At the r2SCAN+rVV10 level, amorphous B35N35C30 at 2.774 g/cm³ (remark: a learned potential made the glass) shows a Young's modulus of elasticity of 352 GPa, a mean coordination of 3.26, a mean nearest-neighbour bond distance of 1.475 angstrom, an energy of formation of -0.376 eV per atom and a pressure of 9.0 GPa. According to r2SCAN+rVV10, non-crystalline Si–La–Zr–O (17.7 at.% Si, 12.4 at.% La, 5.3 at.% Zr and 64.6 at.% O) (remark: a learned potential made the glass) has a ρ of 4.508 g/cm3, a Young's modulus of elasticity of 86.7 GPa, an average cation coordination number of 5.63, a mean nearest-neighbour bond distance of 2.150 angstrom and an energy of formation of -3.39 eV per atom. According to r2SCAN with HSE06's shift, non-crystalline GaAsSe (atomic ratio Ga:As:Se = 17:50:33) (remark: a learned potential made the glass) has a refractive index at a wavelength of 1550 nm of 3.302. At the r2SCAN with HSE06's shift level, amorphous Zn69W20Ge11 oxide (remark: a learned potential made the glass) shows a calculated E_Tauc of 3.73 eV and a refractive index at a wavelength of 633 nm of 1.932. According to r2SCAN with HSE06's shift, non-crystalline GeSeS (atomic ratio Ge:Se:S = 13:56:31) (remark: a learned potential made the glass; this method failed a lab check: Tauc gap, between like materials) has a calculated E_Tauc of 1.85 eV. At the r2SCAN+D3 level, amorphous As40Sb20Se40 (remark: a learned potential made the glass) shows a calculated band gap E_g excluding band-tail states of 1.43 eV. According to r²SCAN, amorphous La41Nb29Ta21Hf9 oxide (remark: a learned potential made the glass) has a zero-frequency dielectric constant of 23.0. At the r2SCAN with HSE06's shift level, non-crystalline Hf–Al–O–N (31.1 at.% Hf, 8.8 at.% Al, 30.1 at.% O and 30.1 at.% N) (remark: a learned potential made the glass) shows a calculated E_Tauc of 3.36 eV and a refractive index at a wavelength of 633 nm of 2.395. At the r2SCAN with HSE06's shift level, non-crystalline GaGeSbS (atomic ratio Ga:Ge:Sb:S = 13:25:32:30) (remark: a learned potential made the glass) shows a refractive index at a wavelength of 1550 nm of 4.330. According to r²SCAN, non-crystalline Hf–Al–Zr–O (23.1 at.% Hf, 10.2 at.% Al, 1.8 at.% Zr and 65 at.% O) (remark: a learned potential made the glass) has a zero-frequency dielectric constant of 17.5. According to r²SCAN, non-crystalline SnGeAsTe (atomic ratio Sn:Ge:As:Te = 15:20:30:35) (remark: a learned potential made the glass) has a zero-frequency dielectric constant of 31.6. At the r²SCAN level, amorphous Si26Sb5Te69 (remark: a learned potential made the glass) shows a zero-frequency dielectric constant of 14.0. According to r²SCAN, non-crystalline GeAsTeS (atomic ratio Ge:As:Te:S = 30:20:37:13) (remark: a learned potential made the glass) has a zero-frequency dielectric constant of 19.4. At the r²SCAN level, non-crystalline Ta–Zr–Ge–O (12.5 at.% Ta, 12.5 at.% Zr, 6.2 at.% Ge and 68.8 at.% O) (remark: a learned potential made the glass) shows a zero-frequency dielectric constant of 16.8. According to r2SCAN+rVV10, non-crystalline Bi–Pb–Ti–O (28.6 at.% Bi, 8.2 at.% Pb, 4.1 at.% Ti and 59.2 at.% O) (remark: a learned potential made the glass) has a ρ of 7.966 g/cm3, a Young's modulus of elasticity of 40.1 GPa, an average cation coordination number of 4.80, a mean nearest-neighbour bond distance of 2.239 angstrom and an energy of formation of -1.51 eV per atom. According to r2SCAN with HSE06's shift, non-crystalline Si–Ge–O (17.7 at.% Si, 15.7 at.% Ge and 66.7 at.% O) (remark: a learned potential made the glass) has a calculated E_Tauc of 5.74 eV and a refractive index at a wavelength of 633 nm of 1.522.